First-principles data

hydrogen-terminated silicon (100)-(2×1) with one hydrogen atom at each end of every dimer, band of the skeletal bend at Mo bonded to three N and Si (mixed with the skeletal bend at C bonded to three C and N; the higher in wavenumber of 2 such; 2 modes per cell) at the reacting site after the step Si-H* + Mo(NtBu)2(NMe2)2 → Si-Mo(NtBu)2(NMe2)* + HNMe2, 1.2 nm² supercell | r²SCAN+rVV10 (remark: the product may have lower forms) | harmonic wavenumber (intensity-weighted mean): 524 cm-1 | harmonic wavenumber with D in place of H: 483 cm-1
reaction AlH(acac)* → Al(acac)* + H* on Al-terminated Ni2Al3(10-11), acac: acetylacetonate | RPBE//rev-vdW-DF2 (remark: this method puts whole depositions too far uphill) | reaction energy (each species adsorbed separately): 0.35 eV
dissociation of adsorbed SiIOH into adsorbed OH and SiI on the (110) surface of tetragonal MoSi₂, Mo/Si-terminated | RPBE//rev-vdW-DF2 | activation barrier from the adsorbed reactant: 1.20 eV
amorphous In-Ga oxide (In:Ga = 1:5), O atom (bonded to 3 Ga; 2.46 Å from the defect) at an O vacancy (charge 0; the missing O was bonded to 3 Ga; nearest metals Ga at 1.9 Å, Ga at 2.2 Å, Ga at 2.4 Å, Ga at 2.6 Å and Ga at 3.9 Å) | LAK on r²SCAN geometries (remark: such values missed their lab check; a learned potential made the glass) | quadrupole coupling C_Q of ¹⁷O: 4.53 MHz
ZnTe (F-43m) with Al on 6.25% of the Zn sites (1.1×10²¹ cm⁻³), periodic array of neutral dopants, at the undoped r2SCAN+rVV10 lattice, no spin-orbit coupling | r²SCAN (remark: the same calculation in HSE06 missed its lab check; the sampled k-points may miss some valleys) | Fermi level above the valence band edge: 2.499 eV | rise of the absorption edge: 0.723 eV | optical effective mass of the electrons: 0.285 m_e | unscreened plasma energy: 2.32 eV
bare Cu2O(111), reaction InMe3 → InMe2* + Me* (dissociative adsorption), 1.24 nm² surface cell | r²SCAN+rVV10 (remark: the reference surface relaxed to a lower form; the surface rearranged as it relaxed; charges from the smooth valence density) | total Bader charge of the atoms that came from the gas (at the transition state): 0.16 e | total Bader charge of the atoms that came from the gas (with the products adsorbed): 0.32 e
α-AlF₃(011̄2) at its sixfold-coordinated site, reaction Al(N2H4)2* + 3 F* → Al vacancy + AlF3(N2H4)2(g) at a top Al atom (originally bonded to 6 F), surface unit cell of 1.92 nm² | RPBE//r²SCAN+rVV10 (remark: not checked against measurements; a state may be metastable) | desorption energy of the etch product: 2.37 eV
SiC (F4̄3m, no. 216), Si-site S at the (111) ISF, net charge 0 e | HSE06 on r²SCAN geometries (VASP) (remark: not checked against measurements; a lower structure may be missing) | segregation energy (on the site nearest the fault plane, negative if bound): 0.001 eV | segregation energy (on the site near the fault that is lowest in r2SCAN, but not in this method, negative if bound): 0.016 eV
bulk ZnF2 (P42/mnm), etch reaction ZnF2(s) + en(g) → ZnF2(en)(g) (en = ethylenediamine) | rev-vdW-DF2//r²SCAN+rVV10 (remark: only r2SCAN+rVV10 has a lab check's verdict) | overall reaction energy per atom removed: 0.71 eV
a single P adatom on Cu(110) | transition-state theory on PBEsol with r²SCAN+rVV10's prefactor (remark: the same calculation in r2SCAN+rVV10 missed its lab check on barriers) | rate per path of hopping in the easiest direction (25 °C): 420000 s⁻¹ | rate per path of hopping in the easiest direction (100 °C): 1.1e+07 s⁻¹ | rate per path of hopping in the easiest direction (250 °C): 4.4e+08 s⁻¹ | rate per path of hopping in the easiest direction (400 °C): 3.4e+09 s⁻¹
gas-phase ligand exchange Al(CH3CH(CH3)O)(CH3)2 + In(CH3)3 → Al(CH3)3 + In(CH3CH(CH3)O)(CH3)2 | PW6B95-D3(BJ)//ωB97X-D3(BJ) (remark: not checked against measurements) | reaction enthalpy at 298 K: 73.7 kJ/mol
oxidation of the Si-Si bond in the silicon cluster model Si(OH)₃-SiH₂SiH₃ by H₂O₂ in aqueous solution, 3 additional explicit water molecules, 1 M etchant, stepwise oxidation | ωB97M-V/C-PCM//B3LYP-D4 (remark: this method missed its lab check; the change with temperature is unreliable) | log10 of the Eyring rate per bond in s⁻¹ (80 °C, 1 mol/L of etchant): -5.1
Rh (Fm3̄m, no. 225), substitutional-interstitial Ru-O pair (Ru on the Rh site), supercell of 108 sites, d_pair = 1.91 Å, no host neighbors in common, CN(O–Rh) = 3 | r²SCAN | change in the relaxation volume on pairing: -0.1 Å³ | largest displacement of a host atom: 0.26 Å | Bader charge of Ru: 0.48 e | shortest Ru-Rh distance: 2.50 Å | displacement of Ru off the lattice site: 0.29 Å | Bader charge of O: -0.88 e
the intermediate in the aqueous cleavage of the Si-C bond of Si(OH)2F-CH2SiH3 (a cluster model of SiC or SiCO) by water (helped by ethylenediamine), 3 further explicit waters, etchant at 1 mol/L, associative path; at this point: adduct | B3LYP-D4/C-PCM | Si-C distance (bond to the leaving group): 1.889 Å
the reaction CoCp(CO)2* → Co(cyclo[CCHCHCHCH])(CO)2* + H* on Co/Si-terminated CoSi(100) precovered with 1.9 (Cp) per nm², 1.56 nm² cell | rev-vdW-DF2 (remark: this method missed its lab check on clean surfaces' barriers; an adsorbed state may be short-lived) | activation barrier from the adsorbed reactant: 0.32 eV
amorphous In-Ga-Zn oxide (In:Ga:Zn = 3:1:2), O atom (bonded to 2 In, 1 Ga and 1 Zn; 3.07 Å from the defect) at an O vacancy with one H 2.1 Å away (charge -1; as H on metal; the missing O was bonded to 3 In; the metals nearest to the vacant site are In at 1.8 Å, In at 2.1 Å, In at 2.5 Å, In at 3.7 Å and In at 3.7 Å) | LAK on r²SCAN geometries (remark: such values missed their lab check; a learned potential made the glass; the structure isn't a minimum in HSE06; it may ionize in a larger cell; metals trap two of the electrons, and in HSE06 such forms are almost never as stable as charge +1) | quadrupole coupling C_Q of ¹⁷O: -3.59 MHz
Si2N2O (Cmc21), F on O's site, net spin 0 μB at charge +1 and 1 μB at charge 0 | DD-r²SCAN (remark: one charge is never the lowest (negative U)) | mass-weighted displacement ΔQ between the charge states (+1/0): 5.59 amu^½ Å | largest displacement of an atom between the charge states (+1/0): 0.97 Å
fluorinated monoclinic ZrO2(001), with 7.5 bridging F per nm², etch step *ZrF2 + *O + HF(g) + HF(g) → *ZrF2-F + *O-H + HF(g) (HF splitting its H-F bond over ZrF2 and O, with a second HF as the proton's relay), 1.07 nm² supercell | r²SCAN+rVV10 | highest occupied level of the slab (before the step, relative to vacuum): -8.13 eV | lowest unoccupied level of the slab (before the step, relative to vacuum): -3.71 eV | highest occupied level of the slab (after the step, with any gaseous product gone, relative to vacuum): -8.20 eV | lowest unoccupied level of the slab (after the step, with any gaseous product gone, relative to vacuum): -3.79 eV
surface formed by adsorbing HBr on bare rutile GeO₂(110) at an areal density of 0.9 nm⁻², surface unit cell of 1.07 nm² | RPBE//r²SCAN+rVV10 (remark: sensitive to the slab's thickness) | shift of the vacuum level from the unmodified surface (against the potential deep in the slab): -0.11 eV
bare θ-TaN(0001), ending in Ta, surface Ta atom (bonded to 3 N, and to O of the adsorbate; level with the adsorbate-free surface's top heavy atom; one of 2 alike) beside reacted HCOOH (split into CH2O (on Ta) and O (on Ta)), at a coverage of 1.12/nm² | r²SCAN ΔSCF on r²SCAN+rVV10 geometries (remark: its lab check passed, but had no case like this; the surface is metastable, as it has a lower form; its calibration, in a metal, may not carry over; other products may be lower) | core-level Ta 4f7/2 binding energy (from the Fermi level, calibrated to one measured line): 22.99 eV
interstitial H in amorphous In-Zn-O with an In/Zn atomic ratio of 2/1, 168-atom model no. 6 | DD-PBE0 + transition-state theory with r²SCAN prefactors (remark: a learned potential made the glass; the activation energy is too high, to judge by measurements; corrected for the glass's own relaxation) | activation energy of the defect's diffusivity (charge +1, 100 to 400 °C): 0.88 eV | log10 of the diffusivity's Arrhenius prefactor in cm²/s (charge +1, 100 to 400 °C): -2.3
excess nitrogen atom in a-Ta₄N, average over simulation cells, zero-point energy not included | PBEsol on rescaled r²SCAN geometries (remark: not checked against measurements; exchange with the host's own atoms wasn't searched, and may be easier; for H in metallic glasses such barriers are mostly above the measured ones; a learned potential made the glass) | activation energy of permeation (per atom, from N2 gas): -0.78 eV | activation energy of diffusion: 2.17 eV
fluorine substituting for oxygen in amorphous gallium zinc oxide with Ga:Zn = 2:1, at an O site with original bond lengths of 1.83 and 1.84 Å (Ga–O) and 2.02 Å (Zn–O) | HISS (remark: a learned potential made the glass; not checked against measurements; one site in one model) | transition level below conduction band (+1/-1): -0.40 eV
Mo (Im3̄m, no. 229), ordered alloy with Nb substituting for 1 of 16 Mo atoms, Mo₁₅Nb cell in Pm-3m, no net charge, uniaxial-stress tension in [100], other stress components zero | RPBE | true tensile stress (at 1% tensile strain): 3.52 GPa | true tensile stress (at 2.5% tensile strain): 8.36 GPa | true tensile stress (at 5% tensile strain): 15.5 GPa | true tensile stress (at 7.5% tensile strain): 21.5 GPa | true tensile stress (at 10% tensile strain): 25.6 GPa | true tensile stress (at 11.2% tensile strain): 26.7 GPa
amorphous GeSe2, reaction Se-Se + HBr → Se-Br + H-Se of one molecule with one Se-Se bond, at one 2.34 Å bond picked as typical, with the attacked Se bonded to 1 Se and 1 Ge, and the leaving Se to 1 Se and 1 Ge at an angle of 102° to the bond | rev-vdW-DF2 on r²SCAN+rVV10 geometries (remark: the same calculation in r2SCAN+rVV10 missed its lab check on reaction energies; a learned potential made the glass; the attacked bond doesn't fully break) | reaction energy (from the free gas and the empty glass, negative if favourable): 0.14 eV
zinc-blende SiGe (F-43m), Cu on Si's site, an ordered alloy, charge -3, atom: Cu with 4 Ge at 2.29 Å, part of the defect | PBEsol ΔSCF on r²SCAN geometries (remark: such values missed their lab check, which had only other elements; one k-point can split like atoms by about 0.3 eV; less sure, as charge may have moved towards the hole) | core-level Cu 2p binding-energy shift (relative to interstitial Cu at charge +1): -2.09 eV
bimolecular gas-phase abstraction step OH + B(CH₃)₃ → H₂O + B(CH₂)(CH₃)₂ | ωB97X-D3(BJ) | O-H distance (new bond in the second product): 0.96 Å | O-H Mayer bond order (new bond in the second product): 1.00 | Hirshfeld charge on the O in the second product: -0.33 e
zinc blende GaSb (F4̄3m, no. 216), Cu substitutional on Ga (Cu(Ga)), charge -2, atom: Sb with 1 Cu at 2.52 Å and 3 Ga at 2.63 Å, 2.5 Å from the defect | HSE06 ΔSCF on r²SCAN geometries (remark: such values missed their lab check, which had only other elements; one k-point can split like atoms by about 0.3 eV) | core-level Sb 3d binding-energy shift (relative to the perfect crystal): -0.78 eV
V3Si (Pm-3n), randomly placed Si vacancies, 6.2 per 100 lattice sites, or 25% of the Si sites, begun with parallel moments | PBEsol (remark: many defects may have changed form on relaxing) | density: 5.93 g/cm³ | volume change from the perfect crystal with as many sites (uncertain by 0.5 points or more): -3.1 %
interstitial H near the interface of HfO2 on GaAs(110), 1.9 Å into the GaAs from interface 2, the lower (110) face of GaAs against HfO2, bonded to 1 As + 1 Ga at charge +1, bonded to 1 Ga at charge -1 | HISS (remark: one site in one model; includes a wider rearrangement of the stack; not converged with the cell's size; its depth differs with its charge; the same calculation in HSE06 missed its lab check) | effective correlation energy U (charge 0): -1.05 eV
reaction Ir(C2H4)2(Cp)* → Ir(C2H4)2* + (Cp)* on Ir(111) precovered with 5.6 NH per nm², 1.61 nm² surface supercell | r²SCAN+rVV10//rev-vdW-DF2 (remark: the same calculation in rev-vdW-DF2 missed its lab check on clean surfaces' barriers; the layer rearranges into a lower form than its reference; counts from the reactant's rearranged layer; the search may have missed a lower arrangement of the layer; a lower path, on which other bonds change too, may exist; the saddle is mainly another motion than the bond's breaking) | activation barrier from the adsorbed reactant: 1.82 eV
first transition state in the aqueous oxidation of the Ge-Ge bond of Ge(OGeH3)2(GeH3)-GeH3 (a cluster model of germanium under its native oxide) by H2O2, 3 further explicit waters, etchant at 1 mol/L, multistep oxidation; at this point: Ge-O forms and 2 H transfers | B3LYP-D4/C-PCM | Ge-Ge distance (bond to the leaving group): 2.461 Å | magnitude of the imaginary frequency: 774 cm-1 | Ge-O distance (forming bond): 2.164 Å | angle between the forming bond and the bond to the leaving group: 84 degrees